Calculations on Au3InSnBi (R3) with r²SCAN+rVV10 yield an electronic DOS in a window of about ±0.2 eV centered on the Fermi energy of 0.399 states/eV per atom.

With v2-sregTM, we obtain for In4Rh2IrBa (R-3m) an electronic DOS in a window of about ±0.2 eV centered on the Fermi energy of 0.530 states/eV per atom.

With HSE06, we obtain for Li6Mg2Sr (Immm) an electronic DOS in a window of about ±0.2 eV centered on the Fermi energy of 0.500 states/eV per atom.

Calculations on TaW (Cmme) (lattice fixed to that of WMo) with SCAN yield an electronic DOS in a window of about ±0.2 eV centered on the Fermi energy of 0.596 states/eV per atom.

With r2SCAN, we obtain for Co6Rh (C2/m) (+1.5% biaxial strain parallel to (001), zero out-of-plane strain) an electronic DOS in a window of about ±0.2 eV centered on the Fermi energy of 0.745 states/eV per atom, a spin polarisation in the vicinity of the Fermi level of -59.73 %, a maximum spin magnetic moment on a single atom of 1.980 Bohr magnetons, a strain energy E_s of 6.885 meV atom⁻¹ and a half-trace of the in-plane stress tensor (compression negative) of 6.651 GPa.

With optPBE-vdW, we obtain for Sn3Si2 (R-3m) (at 2 GPa) an electronic DOS in a window of about ±0.2 eV centered on the Fermi energy of 0.056 states/eV per atom.

With vdW-DF-cx, we obtain for Cu5PtCo (Cm) (+2% biaxial strain parallel to (001), zero out-of-plane strain) an electronic DOS in a window of about ±0.2 eV centered on the Fermi energy of 0.738 states/eV per atom, a spin polarisation in the vicinity of the Fermi level of -55.59 % and a maximum spin magnetic moment on a single atom of 1.591 Bohr magnetons.

Calculations on Cu2AlRh (Pmm2) (-1% (001) biaxial strain) with PBEsol yield an electronic DOS in a window of about ±0.2 eV centered on the Fermi energy of 0.406 states/eV per atom, a strain energy E_s of 2.421 meV atom⁻¹ and a half-trace of the in-plane stress tensor (compression negative) of -3.036 GPa.

Calculations on Cu4PdSr (P-6m2) with vdW-DF-cx yield an electronic DOS in a window of about ±0.2 eV centered on the Fermi energy of 0.279 states/eV per atom.

With mBEEF, we obtain for Pd2Se3 (R-3m) (at 2 GPa) an electronic DOS in a window of about ±0.2 eV centered on the Fermi energy of 0.511 states/eV per atom.

Calculations on Zr2HfN (Cmc21) with r2SCAN yield an electronic DOS in a window of about ±0.2 eV centered on the Fermi energy of 0.602 states/eV per atom.

With MS2, we obtain for Ti3Pd5 (P4/mmm) an electronic DOS in a window of about ±0.2 eV centered on the Fermi energy of 0.625 states/eV per atom.